Simulation summary

the aqueous cleavage of the Si-N bond of Si(NHSiH3)2F-NHSiH3 (a cluster model of silicon nitride) by HF2⁻, 3 further explicit waters, etchant at 1 mol/L, associative path; ωB97M-V/SMD//B3LYP-D4 (remark: this method missed its lab check; ωB97M-V's Si-N barriers are far below those from measured etch rates); Gibbs free energy of activation ΔG‡ at 25 °C for the greatest climb from the reactants or any previously reached minimum: 37.5 kJ/mol; log₁₀(k_TST/s⁻¹) per bond (25 °C, [etchant] = 1 M): 6.2; log10 k_Eyring (second order, per bond, k in L mol⁻¹ s⁻¹, dilute limit, 25 °C): 6.2